{"compound": "Ca6SO2Br6", "space_group": "P-31m, trigonal", "method": "r2SCAN+D3(BJ)", "CBM effective mass [m₀]": 0.81}